intermetallic MnFeZn in I4mm / r2SCAN meta-GGA / absorption cross section per particle volume (C_abs/V) for a small sphere immersed in water, 400 to 700 nm 19 μm²/μm³ / absorption cross section per particle volume (C_abs/V) for a small sphere immersed in water, 700 to 1350 nm 5.5 μm²/μm³